Calculated properties

| Compound | Symmetry | Functional | Result |
|---|---|---|---|
| orthorhombic ScHfCo2Al4 | Amm2, no. 38 | DFT (r2SCAN) | unscreened intraband plasma energy 3.70 eV; minimum unscreened plasma energy over polarizations 2.95 eV; lowest plasmon energy 16.69 eV; solar-weighted absorptance of an optically thick sample 44 %; visible light transmission (VLT) through a 10 nm film 22 %; width of the hyperbolic region 0.00 eV |
| tetragonal Sc2Ni3IrSi4 | P-4m2, no. 115 | DFT (r2SCAN) | unscreened intraband plasma energy 4.50 eV; minimum unscreened plasma energy over polarizations 4.09 eV; lowest plasmon energy 19.63 eV; solar-weighted absorptance of an optically thick sample 46 %; visible light transmission (VLT) through a 10 nm film 28 %; width of the hyperbolic region 0.00 eV |
| tetragonal SrScAu2 | P4/mmm, no. 123 | DFT (r2SCAN) | unscreened intraband plasma energy 4.78 eV; minimum unscreened plasma energy over polarizations 3.93 eV; lowest plasmon energy 11.44 eV; plasmonic quality factor −ε1/ε2 at 633 nm 0.27; solar-weighted absorptance of an optically thick sample 42 %; visible light transmission (VLT) through a 10 nm film 47 % |
| Sc4Rh12P | Im-3m | DFT (r2SCAN) | unscreened intraband plasma energy 4.16 eV; lowest plasmon energy 10.07 eV; plasmonic quality factor −ε1/ε2 at 633 nm 0.23; solar-weighted absorptance of an optically thick sample 36 %; visible light transmission (VLT) through a 10 nm film 24 %; average interband contribution to Im(ε) in the 800–2500 nm range 52 |
| Rh2IrPd | R-3m | DFT (r2SCAN) | unscreened intraband plasma energy 7.75 eV; minimum unscreened plasma energy over polarizations 7.00 eV; lowest plasmon energy 8.65 eV; plasmonic quality factor −ε1/ε2 at 633 nm 1.0; solar-weighted absorptance of an optically thick sample 18 %; visible light transmission (VLT) through a 10 nm film 12 % |
| tetragonal Ba4Ag2N | I4/mmm, no. 139 | DFT (r2SCAN) | unscreened intraband plasma energy 2.28 eV; minimum unscreened plasma energy over polarizations 1.62 eV; lowest plasmon energy 3.87 eV; transparency bandwidth above the plasmon resonance 0.00 eV; solar-weighted absorptance of an optically thick sample 56 %; visible light transmission (VLT) through a 10 nm film 53 % |
| orthorhombic TaFeNiRh | Pmmm, no. 47 | DFT (r2SCAN) | unscreened intraband plasma energy 3.88 eV; lowest plasmon energy 15.89 eV; solar-weighted absorptance of an optically thick sample 41 %; visible light transmission (VLT) through a 10 nm film 10 %; width of the hyperbolic region 0.00 eV; average interband contribution to Im(ε) in the 800–2500 nm range 28 |
| VPt3 | Pm-3m | DFT (r2SCAN) | unscreened intraband plasma energy 4.69 eV; solar-weighted absorptance of an optically thick sample 36 %; visible light transmission (VLT) through a 10 nm film 10 %; average interband contribution to Im(ε) in the 800–2500 nm range 42 |
| tetragonal YFe2Al2C | P4/mmm, no. 123 | DFT (r2SCAN) | unscreened intraband plasma energy 3.08 eV; lowest plasmon energy 16.18 eV; solar-weighted absorptance of an optically thick sample 48 %; visible light transmission (VLT) through a 10 nm film 34 %; average interband contribution to Im(ε) in the 800–2500 nm range 32 |
| α-MnBi | - | DFT (r2SCAN) | unscreened intraband plasma energy 5.33 eV; minimum unscreened plasma energy over polarizations 5.26 eV; lowest plasmon energy 14.58 eV; plasmonic quality factor −ε1/ε2 at 633 nm 0.01; solar-weighted absorptance of an optically thick sample 40 %; visible light transmission (VLT) through a 10 nm film 27 % |
| hexagonal Sc3NiGa3Sn2 | P-62m, no. 189 | DFT (r2SCAN) | unscreened intraband plasma energy 3.58 eV; minimum unscreened plasma energy over polarizations 3.01 eV; lowest plasmon energy 14.54 eV; solar-weighted absorptance of an optically thick sample 46 %; visible light transmission (VLT) through a 10 nm film 23 %; width of the hyperbolic region 0.00 eV |
| LaY2Ni2B2N3 | I4/mmm | DFT (r2SCAN) | unscreened intraband plasma energy 3.38 eV; minimum unscreened plasma energy over polarizations 2.37 eV; lowest plasmon energy 13.00 eV; solar-weighted absorptance of an optically thick sample 60 %; visible light transmission (VLT) through a 10 nm film 55 %; width of the hyperbolic region 0.00 eV |
| tetragonal Mg2RhAu | P4/mmm, no. 123 | DFT (r2SCAN) | unscreened intraband plasma energy 5.40 eV; minimum unscreened plasma energy over polarizations 5.29 eV; lowest plasmon energy 14.08 eV; plasmonic quality factor −ε1/ε2 at 633 nm 1.1; solar-weighted absorptance of an optically thick sample 31 %; visible light transmission (VLT) through a 10 nm film 32 % |
| rhombohedral Ba5La3Se8 | R-3m, no. 166 | r2SCAN+rVV10 | unscreened intraband plasma energy 3.42 eV; lowest plasmon energy 1.42 eV; transparency bandwidth above the plasmon resonance 0.00 eV; solar-weighted absorptance of an optically thick sample 68 %; visible light transmission (VLT) through a 10 nm film 92 %; width of the hyperbolic region 0.00 eV |
| tetragonal CrFe2Pt | I4/mmm, no. 139 | DFT (r2SCAN) | unscreened intraband plasma energy 5.26 eV; minimum unscreened plasma energy over polarizations 5.11 eV; lowest plasmon energy 11.27 eV; solar-weighted absorptance of an optically thick sample 42 %; visible light transmission (VLT) through a 10 nm film 16 %; width of the hyperbolic region 0.00 eV |
| LaPtAuSi2 | P4/nmm | DFT (r2SCAN) | unscreened intraband plasma energy 4.92 eV; minimum unscreened plasma energy over polarizations 3.11 eV; lowest plasmon energy 15.20 eV; solar-weighted absorptance of an optically thick sample 46 %; visible light transmission (VLT) through a 10 nm film 30 %; width of the hyperbolic region 0.00 eV |
| hexagonal La2NiP2 | P63/mmc, no. 194 | DFT (r2SCAN) | unscreened intraband plasma energy 1.89 eV; minimum unscreened plasma energy over polarizations 1.37 eV; lowest plasmon energy 15.03 eV; solar-weighted absorptance of an optically thick sample 60 %; visible light transmission (VLT) through a 10 nm film 35 %; width of the hyperbolic region 0.00 eV |
| monoclinic Y6Se3S2 | C2/m, no. 12 | DFT (r2SCAN) | unscreened intraband plasma energy 2.78 eV; minimum unscreened plasma energy over polarizations 2.26 eV; lowest plasmon energy 12.65 eV; plasmonic quality factor −ε1/ε2 at 633 nm 0.83; solar-weighted absorptance of an optically thick sample 42 %; visible light transmission (VLT) through a 10 nm film 51 % |
| tetragonal Pd2PtSn | P4/mmm, no. 123 | DFT (r2SCAN) | unscreened intraband plasma energy 1.95 eV; minimum unscreened plasma energy over polarizations 1.88 eV; plasmonic quality factor −ε1/ε2 at 633 nm 0.19; solar-weighted absorptance of an optically thick sample 36 %; visible light transmission (VLT) through a 10 nm film 13 %; average interband contribution to Im(ε) in the 800–2500 nm range 41 |
| tetragonal YPdSn2 | P4/nmm, no. 129 | DFT (r2SCAN) | unscreened intraband plasma energy 5.28 eV; minimum unscreened plasma energy over polarizations 4.23 eV; lowest plasmon energy 13.68 eV; plasmonic quality factor −ε1/ε2 at 633 nm 1.2; solar-weighted absorptance of an optically thick sample 29 %; visible light transmission (VLT) through a 10 nm film 37 % |
| AgGa3Al6 | Cmc21 | DFT (r2SCAN) | unscreened intraband plasma energy 5.49 eV; minimum unscreened plasma energy over polarizations 5.10 eV; lowest plasmon energy 14.17 eV; plasmonic quality factor −ε1/ε2 at 633 nm 1.5; solar-weighted absorptance of an optically thick sample 14 %; visible light transmission (VLT) through a 10 nm film 10 % |
| trigonal Fe2Zn | P-3m1, no. 164 | DFT (r2SCAN) | unscreened intraband plasma energy 6.56 eV; minimum unscreened plasma energy over polarizations 6.47 eV; lowest plasmon energy 15.35 eV; plasmonic quality factor −ε1/ε2 at 633 nm 0.09; solar-weighted absorptance of an optically thick sample 38 %; visible light transmission (VLT) through a 10 nm film 26 % |
| HfTi5C6 | C2/m | DFT (r2SCAN) | unscreened intraband plasma energy 3.73 eV; lowest plasmon energy 11.40 eV; solar-weighted absorptance of an optically thick sample 50 %; visible light transmission (VLT) through a 10 nm film 27 %; width of the hyperbolic region 0.00 eV; average interband contribution to Im(ε) in the 800–2500 nm range 26 |
| monoclinic Y3Ir2Ge4 | C2/m, no. 12 | DFT (r2SCAN) | unscreened intraband plasma energy 2.72 eV; minimum unscreened plasma energy over polarizations 2.06 eV; lowest plasmon energy 15.70 eV; solar-weighted absorptance of an optically thick sample 49 %; visible light transmission (VLT) through a 10 nm film 25 %; width of the hyperbolic region 0.00 eV |
| orthorhombic Sr2Ag2Al | Fdd2, no. 43 | DFT (r2SCAN) | unscreened intraband plasma energy 3.12 eV; minimum unscreened plasma energy over polarizations 2.23 eV; lowest plasmon energy 8.85 eV; plasmonic quality factor −ε1/ε2 at 633 nm 0.95; solar-weighted absorptance of an optically thick sample 32 %; visible light transmission (VLT) through a 10 nm film 38 % |
| Y5AuSe4 | I4/m | DFT (r2SCAN) | unscreened intraband plasma energy 1.93 eV; minimum unscreened plasma energy over polarizations 1.47 eV; lowest plasmon energy 11.91 eV; plasmonic quality factor −ε1/ε2 at 633 nm 0.18; solar-weighted absorptance of an optically thick sample 53 %; visible light transmission (VLT) through a 10 nm film 49 % |
| monoclinic ZrNbNiP | P21/m, no. 11 | DFT (r2SCAN) | unscreened intraband plasma energy 3.59 eV; minimum unscreened plasma energy over polarizations 2.34 eV; lowest plasmon energy 18.98 eV; solar-weighted absorptance of an optically thick sample 47 %; visible light transmission (VLT) through a 10 nm film 25 %; width of the hyperbolic region 0.00 eV |
| tetragonal Ca2Ni4InAs3 | P-4m2, no. 115 | DFT (r2SCAN) | unscreened intraband plasma energy 4.39 eV; minimum unscreened plasma energy over polarizations 4.13 eV; lowest plasmon energy 15.09 eV; plasmonic quality factor −ε1/ε2 at 633 nm 0.36; solar-weighted absorptance of an optically thick sample 44 %; visible light transmission (VLT) through a 10 nm film 44 % |
| Zr4Se5S | C2/m | DFT (r2SCAN) | unscreened intraband plasma energy 2.65 eV; minimum unscreened plasma energy over polarizations 0.94 eV; lowest plasmon energy 1.00 eV; transparency bandwidth above the plasmon resonance 0.00 eV; solar-weighted absorptance of an optically thick sample 54 %; visible light transmission (VLT) through a 10 nm film 31 % |
| monoclinic Rh3Zn7 | C2/m, no. 12 | DFT (r2SCAN) | unscreened intraband plasma energy 4.87 eV; minimum unscreened plasma energy over polarizations 3.86 eV; lowest plasmon energy 15.03 eV; plasmonic quality factor −ε1/ε2 at 633 nm 0.29; solar-weighted absorptance of an optically thick sample 42 %; visible light transmission (VLT) through a 10 nm film 34 % |
| rhombohedral La8AsSe3S4 | R-3m, no. 166 | r2SCAN+rVV10 | unscreened intraband plasma energy 3.43 eV; minimum unscreened plasma energy over polarizations 2.98 eV; lowest plasmon energy 2.04 eV; transparency bandwidth above the plasmon resonance 0.00 eV; plasmonic quality factor −ε1/ε2 at 633 nm 0.47; solar-weighted absorptance of an optically thick sample 46 % |
| tetragonal Cu12Au3Zn | P4/mmm, no. 123 | DFT (r2SCAN) | unscreened intraband plasma energy 7.89 eV; minimum unscreened plasma energy over polarizations 7.83 eV; plasmonic quality factor −ε1/ε2 at 633 nm 1.6; solar-weighted absorptance of an optically thick sample 20 %; visible light transmission (VLT) through a 10 nm film 42 %; width of the hyperbolic region 0.00 eV |